Mg2Ir5B2As in P4/mbm | OFR2 | DOS near E_F (about ±0.4 eV): 0.258 states/eV per atom
Sc5Ge3 in P63/mcm, substitutional In on the Sc site (8-fold site), 1 of 20 replaced | HISS | DOS near E_F (about ±0.4 eV): 0.390 states/eV per atom
L21 ScPd2In, substitutional Ni on the Pd site, 1 of 16 replaced | PBEsol | DOS near E_F (about ±0.4 eV): 0.532 states/eV per atom
TiMnFePt in F-43m, neutral Pt antisite on the Fe site, 32-atom supercell | PBEsol | DOS near E_F (about ±0.4 eV): 0.675 states/eV per atom | spin polarisation of the electronic states near the Fermi level: 11.88 % | net magnetic moment of the simulation cell (spin only): 39.83 μ_B | maximum site-projected spin moment: 3.405 μ_B
γ2-Mn5Al8 | HISS | DOS near E_F (about ±0.4 eV): 0.374 states/eV per atom | spin polarisation of the electronic states near the Fermi level: -23.71 % | maximum site-projected spin moment: 4.238 μ_B
NpTe in Pm-3m | PBEsol+SOC | DOS near E_F (about ±0.4 eV): 2.510 states/eV per atom | maximum site-projected spin moment: 3.907 μ_B | maximum magnitude of the site-projected orbital moment: 3.329 μ_B
V6IrRh in Pm-3 | BLYP | DOS near E_F (about ±0.4 eV): 0.927 states/eV per atom
Ta2MoN3 in P-6m2 | PBEsol | DOS near E_F (about ±0.4 eV): 0.339 states/eV per atom
ZrMoS4 in P-3m1, neutral S interstitial, 48-atom cell | r²SCAN+rVV10 (remark: doubtful: the cells may differ in a second way, such as a distortion that only some of them made, so their differences needn't come from the stated change) | DOS near E_F (about ±0.4 eV): 0.270 states/eV per atom
Ca2Ni3P4 in P-4m2 | HSE06 | DOS near E_F (about ±0.4 eV): 0.342 states/eV per atom
ordered Ba0.75Ca0.25 in P4/mmm | SG4 | DOS near E_F (about ±0.4 eV): 1.532 states/eV per atom
Ta2NbWS8 in Pmm2, neutral W-on-Ta antisite (site 2 of 2), 24-atom cell | HSE06+D3(BJ) | DOS near E_F (about ±0.4 eV): 0.358 states/eV per atom
MgY2CoC in P4/mmm, substitutional Pd on the Co site, x_Pd = 25% | r²SCAN | DOS near E_F (about ±0.4 eV): 0.598 states/eV per atom
Nb5Mo in Cmmm | AM05 | DOS near E_F (about ±0.4 eV): 1.192 states/eV per atom
NiSi in Pmmn, In substituting for Si, 1 in 16 | HSE06 | DOS near E_F (about ±0.4 eV): 0.195 states/eV per atom
MgCoZn11 in P-1, substitutional Sn on the Zn site (next to 1 Co, 2 Mg and 9 Zn), 1 of 22 replaced | r²SCAN | DOS near E_F (about ±0.4 eV): 0.320 states/eV per atom